Computed values

Formula & Method & Remark & Result \\
\hline
a single Mo adatom at a close-packed step of Al(100) & r2SCAN+rVV10 & this method missed its lab check on barriers; a lower site may have been missed; the adatom is metastable, as it's lower once it enters or rearranges the surface; it may sink or react before it hops; a lower route may have been missed; functionals disagree on its spin & barrier to adatom hopping along the ascending step edge, on the lower terrace side 0.440 eV \\
single Zr atom adsorbed at the B step edge (triangular microfacet) of Pt(111) & RPBE & the same calculation in r2SCAN+rVV10 missed its lab check on barriers; the adatom is metastable, as it's lower once it enters or rearranges the surface; the program warned about an electronic state & barrier to adatom hopping along the ascending step edge, on the lower terrace side 0.507 eV; E$_{hop}$ for descent over the step (from the upper edge) 0.548 eV; energy barrier for an adatom at the upper step edge to descend by exchange with a step-edge atom 0.046 eV; Schwoebel barrier for exchange at the step edge (descent saddle less terrace saddle) 0.315 eV \\